[DFT-r2SCAN] Li₄SrSi₂S₂(01-12) surface (P-3m1, no. 164) (remark: may be polar): surface energy = 0.64 J m-2
[DFT-HSE06] SrBiTaO₄F₂ (Pc, no. 7): calculated minimum direct band gap = 5.18 eV
[DFT-r2SCAN] Pd₂PtGe (Pnma, no. 62): formation energy per atom = -0.41 eV/atom
[r²SCAN+U] Mg₂HfV₂O₆ (Pnma, no. 62): total magnetic moment per atom = 0.00 μB per atom
[r²SCAN+rVV10, against HSE06's band edges] ZrSnO₃ (P2₁/c, no. 14), N incorporated on the O sublattice (N_O): N defect level depth (deepest level) = 0.18 eV, acceptor charge transition level referenced to the VBM = 0.18 eV
[DFT-r2SCAN] MnFe4Ga (P-1), (011) surface: surface energy = 2.17 J m-2
[DFT-r2SCAN] RhPd₃Si₂ (P-62m, no. 189): formation energy per atom = -0.70 eV/atom
[DFT-r2SCAN] NdNi₄In (F-43m, no. 216): formation energy per atom = -0.29 eV/atom